Calculated properties

| formula | space group | system | functional | result |
|---|---|---|---|---|
| TlAsS$_{2}$ | P-1 | - | r²SCAN+rVV10 | directional harmonic mean hole mass ⟨1/m$_{h}$*⟩⁻¹ 0.550 m₀ |
| TaNbVC2 | R3m | B substituting for C (next to 3 Ta and 3 V), 1 in 14 | DFT-PBEsol | energy of substitution 0.09 eV |
| HfCoSi | Pnma | neutral antisite Si on the Hf sublattice, simulation box of 24 atoms | DFT (LDA) | DOS near E$_{F}$ (about ±0.4 eV) 0.679 states/eV per atom |
| Rb$_{2}$TeCl$_{6}$ (rubidium hexachlorotellurate(IV)) | I4/m | In-for-Te substitution, 1 of 4 replaced | DFT (r2SCAN) | unit-cell parameter a 7.222 Å; unit cell dimension c 10.27 Å; mean dopant-site bond length (CN = 6) 2.527 Å; volumetric strain based on volume per atom -1.859 % |